Computed values

crystal, system, theory, remark, result
a-Si3N4 with NH2 and NH surface densities of 4.3 and 4.3 nm⁻², "band of the Si-N stretch of NH2 bonded to Si (the lower in wavenumber of 2 such; one mode per cell) at the reacting site after the step N-H* + HfCl4 → N-HfCl3* + HCl, 1.2 nm² supercell", PBEsol, "not checked against measurements; one small patch, and a learned potential made the glass; the product may have lower forms", "infrared intensity (per cell, field normal to the surface) 16 km/mol"
(101)-oriented alpha-cristobalite SiO2 with 4.9 Q3 Si-OH surface sites per nm², "band of the Si-C stretch of CH2 bonded to C and Si (mixed with the symmetric Si-O stretch of O bonded to two Si; skeletal bend at Si bonded to C, two Cl and O; one mode per cell) at the reacting site after the step O-H* + Si(nPr)Cl3 → O-Si(nPr)Cl2* + HCl, 1.6 nm² supercell", rev-vdW-DF2, not checked against measurements; the product may have lower forms, "infrared intensity (per cell, field normal to the surface) 0.0 km/mol"
amorphous InGaZnO4 with 6.9 OH/nm², "band of the C-N stretch of NH bonded to C and Si (mixed with the rock of CH3 bonded to C; Si-N stretch of NH bonded to C and Si; one mode per cell) at the reacting site before the step O-H* + O-SiH2(NHtBu)* → (O)2SiH2* + tBuNH2 (earlier: SiH2(NHtBu)2 binds at O-H and loses NHtBu as tBuNH2), 1.2 nm² supercell", rev-vdW-DF2, "not checked against measurements; one small patch, and a learned potential made the glass", "infrared intensity (per cell, field normal to the surface) 3.8 km/mol"
clean Si(001)-(2×1) surface, "band of the bend of H bonded to Si and Sn (the lower in wavenumber of 2 such; one mode per cell) at the reacting site after the step SnH4(g) → SnH3* + H* (at neighbouring atoms of two dimers in one row (bare Si and bare Ge)), 2.4 nm² supercell", r²SCAN+rVV10, "not checked against measurements; the product may have lower forms; less sure, as it couples to atoms that were held", "infrared intensity (per cell, field normal to the surface) 1.8 km/mol"
hydroxyl-terminated monoclinic HfO2(-111) with 2.3 terminal and 2.3 bridged OH per nm², "band of the antisymmetric Al-C stretch of CH2 bonded to Al and C (mixed with the bend of OH bonded to Al and Hf; one mode per cell) at the reacting site after the step O-H* + AlEt3 → O-AlEt2* + C2H6, 1.3 nm² supercell", PBEsol, "not checked against measurements; the product may have lower forms; rough, from few k-points", "infrared intensity (per cell, summed over both in-plane directions) 320 km/mol"
pristine Ru(0001), "band of the skeletal bend at N bonded to two C and two Ru (mixed with the antisymmetric Ru-N stretch of N bonded to two C and two Ru; the 2nd highest in wavenumber of 3 such; one mode per cell) at the reacting site before the step NMe2* → NMe* + CH3* (earlier: NMe2 is adsorbed alone), 1.0 nm² supercell", rev-vdW-DF2, not checked against measurements, "infrared intensity (per cell, field normal to the surface) 0.0 km/mol"
"H2S-covered zinc-blende ZnS(110) (one molecule per topmost Zn, degree of dissociation into SH and H equal to 1/3)", "band of the antisymmetric deformation of CH3 bonded to Si (6 modes per cell) at the reacting site after the step S-H* + SiMe3(NMe2) → S-SiMe3* + HNMe2, 1.2 nm² supercell", PBEsol, not checked against measurements; the product may have lower forms, "infrared intensity (per cell, field normal to the surface) 7.9 km/mol"
pristine InP(110), "band of the Hf-P stretch of P bonded to Hf and three In (mixed with the symmetric Hf-Cl stretch of Cl bonded to Hf and In; motion of the slab's own bonds; one mode per cell) at the reacting site after the step HfCl4 → HfCl3* + Cl*, 1.5 nm² supercell", r²SCAN+rVV10, not checked against measurements; noisy force constants; the product may have lower forms, "infrared intensity (per cell, field normal to the surface) 13 km/mol"